Simulation summary

formula; space group; case; functional; remark; result
otherwise H-covered Si(110); -; reaction Ga(CH3)3(g) → Ga(CH3)2* + CH3* (dissociative adsorption) at two bonded surface atoms (bare Si and bare Si), 1.25 nm² cell; HSE06-D3(BJ)//r²SCAN+rVV10; "r2SCAN+rVV10 missed its lab check on barriers; the saddle may be that of another motion"; "activation barrier relative to the adsorbed state 0.01 eV; E_TS − E(separated reactants) -0.76 eV; barrier for the back reaction out of an intermediate 2.23 eV; effective energy barrier (largest climb from any state to any later state on the path) 0.01 eV"
bare Cu(111) surface; -; "reaction Hf(NMe2)4 → C8H23HfN4* + H* (by C-H scission; Hf(NMe2)4 = tetrakis(dimethylamido)hafnium) at a full inhibitor layer of methanethiol (bound by MeSH → CH3S* + ½ H2; 6.1 per nm²), less one molecule per cell,, 1.48 nm² cell"; rev-vdW-DF2//r²SCAN+rVV10; "not checked against measurements; the inhibitors move aside, over an unknown barrier"; "energy of the transition state with respect to the separated reactants 0.28 eV; activation energy from the adsorbed state 0.61 eV"
CH3NC(CH3)NCH2 adsorbed on the mixed aluminum/scandium-terminated (111) face of Al3Sc already covered with 12.1 nitrogen atoms per square nanometer; -; 1.16 nm² cell; RPBE//rev-vdW-DF2; "the same calculation in rev-vdW-DF2 missed its lab check on clean surfaces; the surface itself rearranges; the layer has a lower arrangement that the search missed; may include a further rebuilding of the surface"; "adsorption energy (negative values indicate binding) -3.03 eV; shift in adsorption energy vs. the clean surface (positive if weaker) -1.33 eV"
interstitial oxygen in amorphous InGaZnO4; -; at a site where it rests at charge 0 as a peroxide ion, with O bonded to In at 2.22 Å, and O bonded to Ga at 1.92 Å, Ga at 2.08 Å, In at 2.39 Å, Fermi level at the conduction band minimum, against ½O2; r2SCAN; "a learned potential made the glass; not checked against measurements, and a related check on crystals missed; one site in one model; includes a lasting rearrangement of the glass"; defect formation energy, q = -2 -0.96 eV
AlI3 adsorbed on the Al/Co-terminated CoAl(110) surface; -; -; detailed balance with unit sticking on rev-vdW-DF2; "this method missed its lab check on binding energies; an adsorbate has partly split"; "log10(k_d/s⁻¹) for desorption at 200 °C -19.5; log10(k_d/s⁻¹) for desorption at 300 °C -13.1; log10(k_d/s⁻¹) for desorption at 400 °C -8.7"
O-covered Ir(111) (8.8 O atoms per nm² on the terrace); -; etch step *IrO + *O → IrO2(g) (the Ir is an adatom, and takes O from the terrace), 1.02 nm² cell; r²SCAN+rVV10; the open-shell product is less sure; zero-point correction to the reaction energy to the separated products -0.06 eV
beryllium–cobalt neutral-atom pair in isolation; -; lowest electronic state found, relative to the separate atoms; scalar-relativistic ωB97M-V; not checked against measurements; "interatomic potential energy U(r) at r = 0.35 Å 624.3 eV; interatomic potential energy U(r) at r = 0.4 Å 442.2 eV; interatomic potential energy U(r) at r = 0.45 Å 323.3 eV; interatomic potential energy U(r) at r = 0.5 Å 240.7 eV; interatomic potential energy U(r) at r = 0.6 Å 134.9 eV; interatomic potential energy U(r) at r = 0.7 Å 75.65 eV"
ZrAl; Cmcm, No. 63; Zr on Al's site paired with interstitial Al, lowest such form found; r²SCAN + dilute-defect thermodynamics; "not checked against measurements; uses lower magnetic states in which it wasn't relaxed"; "E_f^eff (300 °C, stoichiometric) 3.60 eV; E_f^eff (300 °C, 0.2 at.% excess Al) 4.28 eV; E_f^eff (300 °C, 0.2 at.% excess Zr) 2.92 eV"
Ru(0001) with adsorbed CH4; -; -; RPBE//rev-vdW-DF2; the same calculation in rev-vdW-DF2 missed its lab check; adsorption energy (negative values indicate binding) 0.11 eV
the gas-phase reaction Si(NEtMe)4 + HF → SiF(NEtMe)3 + HNEtMe; -; -; PBE0-D3(BJ); not checked against measurements; "reaction enthalpy ΔH_r at T = 298 K -87.3 kJ/mol; ΔS(298 K, 1 bar) for the reaction 50 J/(mol K)"
elementary step MoCl4* + * → MoCl3* + Cl* on Mo(110); -; -; harmonic transition-state theory on rev-vdW-DF2; "this method missed its lab check on barriers; the barrier may be too low, as DFT didn't follow the whole path; it probably has a faster way to split"; "log10 of the forward rate coefficient in s⁻¹ at 200 °C 10.5; log10 of the forward rate coefficient in s⁻¹ at 300 °C 11.0; log10 of the forward rate coefficient in s⁻¹ at 400 °C 11.2; log10 of the reverse reaction rate per site in s⁻¹ at unit coverages and 300 °C 13.1; log10 γ at 300 °C, γ = reaction probability per gas-surface collision 0.0"
wurtzite GaN with Ca on 4.17% of the cation sites and Si on 4.17% of the cation sites; -; stress-free, one quasi-random Ga44Ca2Si2N48 cell, single domain; r²SCAN+rVV10; -; "clamped-ion term e33^(0) -0.84 C/m2; e33 (internal-strain contribution) 1.66 C/m2; clamped-ion elastic stiffness constant c33 452 GPa"
amorphous SiO2 with surface trimethylsilyloxy (2.1 nm⁻²) and OH (2.1 nm⁻²) species; -; band of the symmetric C-H stretch of CH3 bonded to Si (9 modes per cell), 1.5 nm² cell; r²SCAN+rVV10; "not checked against measurements; one small patch, and a learned potential made the glass"; IR intensity per cell from the dynamic dipole normal to the surface 13 km/mol
cubic diamond (C); -; substitutional As dopant, charge 0, spin 1/2, about C3v symmetry; DD-PBE0 on HSE06 geometries; the cell is far too small for this state; "total arsenic spin population 0.08 electrons; total carbon spin population 0.92 electrons"
HfZrO4; Cmmm, No. 65; La substitutional on Zr; r²SCAN with HSE06 band edges + a polaron self-interaction correction; "such peaks were too low in GaN; this method missed its lab check on levels"; emission maximum assuming radiative electron capture by a center of charge 0 3.54 eV
Pca2_1 ZrO2 (010) slab in vacuum (6 cation layers); -; polar axis c, with 2 HCl taken up on each face per 27 Å² cell; r²SCAN+rVV10; not checked against measurements; "expansion (+) or contraction (−) of the 1–2 cation layer spacing relative to bulk (numbering starts at the outermost layer, both faces averaged) -2.0 %; expansion (+) or contraction (−) of the 2–3 cation layer spacing relative to bulk (numbering starts at the outermost layer, both faces averaged) 0.1 %; expansion (+) or contraction (−) of the 3–4 cation layer spacing relative to bulk (numbering starts at the outermost layer, both faces averaged) -0.5 %"
V_O-2H complex in a-GaZnO with Ga:Zn = 2:1; -; -; HSE06 (relaxed in HSE06); "a learned potential made the glass; not checked against measurements"; "standard deviation of the per-H reaction energy for H uptake by the vacancy from H2 gas across sites, charge state 0 when empty, 0 when filled, E_F at the conduction band minimum 0.13 eV; standard deviation of the per-H reaction energy for H uptake by the vacancy from H2 gas across sites, charge state +2 when empty, 0 when filled, E_F at the conduction band minimum 0.21 eV"
amorphous phase of In-Ga-Zn-O with 5:1:3 cation stoichiometry; -; "O atom (neighbours Ga at 1.81 Å (which has 4 O), Zn at 1.93 Å (4 O), In at 2.08 Å (5 O); 2.86 Å from the defect) at an O vacancy holding one H (charge +1; as H on metal; the missing O was bonded to 2 In, 1 Ga and 1 Zn; nearest metals Ga at 2.0 Å, In at 2.3 Å, In at 2.5 Å, Zn at 2.5 Å and In at 3.4 Å)"; r²SCAN ΔSCF; "not checked against measurements; a learned potential made the glass; without the cell's charged background, about 0.2 eV higher per unit of positive charge"; core-electron binding energy shift ΔCEBE of O 1s from the O mean in the defect-free film 0.50 eV
borosilicate glass with 4 B per 15 Si and one extra Ru atom; -; charge +2, Fermi level at mid-gap, mean over cells' lowest sites; HSE06 on r²SCAN geometries; "not checked against measurements; the glass is a bond-switching model"; solution energy relative to a free Ru atom 0.38 eV
bare monoclinic HfO2(-111); -; one impact of a neutral 50 eV Ne atom, incident along the normal, aimed at a point 0.1 Å from the highest Hf atom, on a line that passes 1.69 Å from O at the top and 0.10 Å from Hf 0.9 Å below the top, slab at 0 K, depths below the host's highest atom, negative above it; r²SCAN molecular dynamics; "the pseudopotentials make the closest collision's repulsion too high; one trajectory, not a mean"; "kinetic energy of the target slab 19 fs into the simulation 16.95 eV; kinetic energy of the target slab 22.8 fs into the simulation 16.43 eV; kinetic energy of the target slab 26.5 fs into the simulation 15.32 eV; kinetic energy of the target slab 30.2 fs into the simulation 14.37 eV; kinetic energy of the target slab 72.2 fs into the simulation 7.58 eV; kinetic energy of the target slab 113.2 fs into the simulation 5.52 eV"
Si vacancy on Ni/Si-terminated fluorite NiSi2(110); -; ideal cut; r²SCAN + transition-state theory with r²SCAN vibrations; "this method missed its lab check on pure metals' adatoms; this ideal face wouldn't be stable in equilibrium"; log10 of the surface-defect hopping diffusivity in cm²/s at 300 °C, parallel to [-110] -11.2
amorphous In-Zn mixed oxide with a molar In-to-Zn ratio of 1:3; -; "In atom (neighbours O at 2.12, 2.16, 2.22, 2.23, 2.32 and 2.40 Å; nearest metal Zn at 3.01 Å), defect-free, quenched sample 1"; r²SCAN ΔSCF; "not checked against measurements; a learned potential made the glass"; core-electron binding energy shift ΔCEBE of In 3d from the In mean in the defect-free film 0.26 eV
InP; F-43m; in tension along [221], other stresses relaxed; PBEsol; the same calculation in r2SCAN missed its lab check; ideal tensile strength (first maximum of the true stress) 11.8 GPa
pristine TiN(100); -; reaction Si(nPr)Cl3 → SiC3H7Cl2* + Cl* (Si(nPr)Cl3 = trichloro(propyl)silane), 1.16 nm² cell; RPBE//r²SCAN+rVV10; not checked against measurements; E(adsorbed products) − E(separated reactants) -0.68 eV
unsaturated bond on a Si atom bonded to three other Si atoms, close to the interface of Si2N2O on Si(001); -; 1.0 Å into the Si from interface 2, total charge 0, reaction: Si• + HF → Si-F + H; LC-ωPBE; "one path at one site in one model; a route with other bond changes is lower; the released atom ends up bonded, not free; an end point may not be fully relaxed; not checked against measurements"; E_TS − E(DB⁰) − E(HF, gas) 1.71 eV
the reactant complex of the gas-phase ligand exchange WOCl4 + SiH3N(CH3)2 → WO(N(CH3)2)Cl3 + SiH3Cl; -; singlet; PBE0-D3(BJ)//ωB97X-D3(BJ); not checked against measurements; H(298 K) − ΣH(free reactants, 298 K) -57.2 kJ/mol
V_N near the Si4O5N2/Si(001) interface; -; 1.7 Å into the amorphous Si4O5N2 from interface 1, at a site bonded to 3 Si, Fermi level at the VBM of Si, against N2 molecules; r2SCAN; "one site in one model; not checked against measurements"; formation energy (q = +1) 4.03 eV
gaseous GaMe3(NH3); -; name: amminetrimethylgallium; ωB97M-V//ωB97X-D3(BJ); "not checked against measurements; the ion is at best metastable"; anion VDE (anion is a weakly bound complex of fragments) 0.77 eV
zinc-blende GaAs; F-43m; Ru on Ga's site; HSE06; -; "nearest-neighbor Ru-As distance (charge state +1) 2.37 Å; Δr(Ru) from the lattice site, q = +1 0.08 Å; nearest-neighbor Ru-As distance (charge state 0) 2.37 Å; Δr(Ru) from the lattice site, q = 0 0.06 Å; nearest-neighbor Ru-As distance (charge state -1) 2.35 Å; Δr(Ru) from the lattice site, q = -1 0.26 Å"
Pd; Fm-3m; H migration by the interstitial mechanism, no tunneling, under 1 bar of H2, as if the solution stayed dilute and no compound formed; RPBE + harmonic transition-state theory on rescaled r²SCAN geometries and vibrations; "the same calculation in r2SCAN missed its lab check on activation energies; run without spin, though r2SCAN would give the crystal moments; beyond the dilute limit, so only a formal value"; common logarithm of the permeability coefficient in atoms per metre per second at 100 °C 16.9
perovskite CaTiO3 with 1 Y for Ti and 1 Ta for Ti in 8 formula units; -; lowest arrangement found, stress-free, space group P1; r²SCAN+rVV10; not checked against measurements; "effective coordination number (ECoN) of Ti 5.6; maximum deviation of titanium from its ideal crystallographic position 0.13 Å; average distance from Ta to its bonded neighbors 1.980 Å; smallest nearest-neighbor distance around Ta 1.936 Å; effective coordination number (ECoN) of Ta 5.9; maximum deviation of tantalum from its ideal crystallographic position 0.02 Å"
CO⁺ + Fe(C4H6) + 2e⁻ fragmentation channel of gas-phase Fe(C4H6)(CO) under electron impact; -; ligand: butadiene; PBE0-D3(BJ)//ωB97X-D3(BJ); not checked against measurements; thermochemical threshold at 0 K 15.63 eV